First-principles data

1. the gas-phase dissociative electron attachment e⁻ + PH2F → PHF + H⁻: CCSD(T)//ωB97X-D3(BJ) (remark: not checked against measurements) thermochemical threshold energy at 0 K 2.59 eV